{"formula": "trigonal Yb2O2S", "sg": "P-3m1, #164", "xc": "r²SCAN", "largest sphere-integrated spin magnetic moment [μ_B]": 0.90, "experiment": "ordered moment = 1.66 μB (for Yb, 1.5 K)"}
{"formula": "orthorhombic AgPdIrO4", "sg": "Imma, #74", "xc": "r²SCAN", "ρλ product along the least favorable axis [×10⁻¹⁶ Ω m²]": 146}
{"formula": "Fr2HgCl2F2", "sg": "I4/mmm", "xc": "r²SCAN+rVV10 shifted to the HSE06 gap", "real part of the refractive index at 589 nm with the electric field perpendicular to c": 1.72, "index of refraction for c-polarized light (589 nm)": 1.84}
{"formula": "rhombohedral H3SI", "sg": "R3m, #160", "xc": "r²SCAN+rVV10", "electron effective mass for density of states calculations [m_e]": 2.2, "N_c at 300 K [cm⁻³]": 8e+19, "energy of the next conduction band above the lowest one [eV]": 0.08, "m_h* [m_e]": 1.3, "hole DOS effective mass [m_e]": 2.6, "VB effective density of states at 300 K [cm⁻³]": 1.1e+20}